DFT results

Compound, Space group, System, Functional, E_vac − E_F [eV]
Ta4GeB, "P4/mcc, No. 124", (211) surface, r²SCAN, 4.4
Ta2Nb3C4, C2/m, (31-2) surface, r²SCAN, 3.7